First-principles data

Sc2ZnGe2 (P4/mbm) by DFT (r2SCAN) -> computed electronic band gap 0.00 eV
monoclinic Cd2Ge2AsP3 (C2) by r²SCAN+rVV10 -> r2SCAN-BTE κ_l ∥ a at room temperature 10.19 W/m-K, BTE-calculated b-direction phonon thermal conductivity κ_ph at room temperature in r2SCAN 9.58 W/m-K, κ_L along c at room temperature (r2SCAN-BTE) 10.85 W/m-K, mean free path above which phonons carry half of the heat at room temperature (Boltzmann transport, r²SCAN) 287.5 nm, κ_L (avg., isotopically pure, 300 K, r2SCAN-BTE) 10.47 W/m-K, four-phonon contribution to the total scattering rate of heat-carrying phonons at room temperature (BTE, r2SCAN) 12.2 %
monoclinic YNdI3 (C2/m) by DFT (r2SCAN) -> electronic contribution to the dielectric constant from r2SCAN 7.97
tetragonal AGS by r²SCAN+rVV10 -> formation enthalpy -0.62 eV/atom [experimental value: formation enthalpy -302.8 kJ/mol (298 K, EMF)]